La6InAgZn4 [I4/mmm], +2.4% uniaxial strain along [001] by PET-OMat-S (machine-learned potential) -> atomic volume 27.7 Å^3/atom
BaMgSe3Zn [Cmcm, No. 63] by DFT (LDA) -> atomic volume 23.8 Å^3/atom
ordered In0.4Al0.6As [I-4m2, No. 119], under 1 GPa by PET-MAD-S 1.6 (machine-learned potential) -> atomic volume 24.6 Å^3/atom
Cl6RbV [C2/m, No. 12] by TPSSh (remark: doubtful: it relaxed to a cell whose proportions differ from the given one's by over 8%) -> atomic volume 35.1 Å^3/atom